## FeIr2W (space group Pmmm)
DFT (r2SCAN) results
ρλ product along the least favorable axis: 11.4 ×10⁻¹⁶ Ω m²
transport spin polarisation: 10 %

## C6H14Cl2CuN6O4 (space group P21/c)
r²SCAN+rVV10 results
ΔHf: -0.54 eV atom⁻¹

## Y3MgCo2 (space group P4/mmm)
DFT (r2SCAN) results
optical absorption per unit volume of a small spherical particle in water between 400 and 700 nm: 17 μm²/μm³
optical absorption per unit volume of a small spherical particle in water between 700 and 1350 nm: 7.5 μm²/μm³

## ramsdellite MnO2 (space group Pnma)
r²SCAN+U results
energy separation to the next valence band of the same spin: 0.36 eV

## As4Hf3Ti4 (space group Immm)
DFT (r2SCAN) results
ΔHf: -0.92 eV atom⁻¹

## Fe2ORaS2 (space group Pmmn)
r²SCAN shifted to the HSE06 gap results
n(0): 2.22
clamped-ion dielectric permittivity ε(∞): 4.92
refractive index n (λ = 589 nm): 2.33
zero-frequency electronic birefringence Δn(0): 0.130
refractive-index anisotropy at 589 nm: 0.183
Abbe coefficient: 13

## CaCr2O7 (space group P21)
r²SCAN shifted to the HSE06 gap results
n(0): 1.92
clamped-ion dielectric permittivity ε(∞): 3.70
refractive index n (λ = 589 nm): 2.00
zero-frequency electronic birefringence Δn(0): 0.042
refractive-index anisotropy at 589 nm: 0.037
Abbe coefficient: 16

## InSn(BF4)F2 (space group C2)
r²SCAN+rVV10 shifted to the HSE06 gap results
direct-transition absorption onset at α = 1 × 10⁴ cm⁻¹: 4.34 eV
computed optical absorption onset relative to Eg: 0.61 eV
direct-transition absorption onset at α = 10 × 10⁴ cm⁻¹: 4.41 eV
direct-transition absorption coefficient α(589 nm): 0.00 per μm
η_max of an ideal 0.5 μm thick solar cell (direct transitions only): 0.0 %

## Ag3GeSn4Sr2 (space group P-4m2)
DFT (r2SCAN) results
mass per unit volume: 6.74 g/cc

## CsFeO6Os (space group P312)
r²SCAN+U results
average electron effective mass: 1.80 m_0

## Mn3CoAl4 (space group P4/mmm)
DFT (r2SCAN) results
remark: metallic, and in good metals electrons carry most of the heat
ratio of bulk modulus to shear modulus: 1.14
speed of sound (longitudinal): 6.47 km/s
shear sound velocity: 4.11 km/s
Debye-averaged speed of sound: 4.52 km/s
ΘD: 570 K
lower limit of lattice thermal conductivity: 1.5 W/(m·K)

## CrHLaO5 (space group P21/c)
DFT (r2SCAN) results
elastic modulus c11: 111 GPa
elastic modulus c12: 47.4 GPa
elastic modulus c13: 66.1 GPa
elastic modulus c22: 117 GPa
elastic modulus c23: 51.8 GPa
elastic modulus c33: 106 GPa